DFT results

hexagonal WC(10-10) grown on m-LaVO4(011) | r²SCAN+rVV10 (remark: this method failed a lab check: work of separation) | work of interfacial separation 0.62 J m⁻²